At the ωB97X-D3(BJ) level, the reactant complex of the gas-phase protolysis NbF4I + HI → NbF3I2 + HF (singlet) shows a H–F separation for the bond created by the reaction of 2.89 Å and a Mayer bond order for the hydrogen–fluorine bond established in the course of the reaction of 0.00.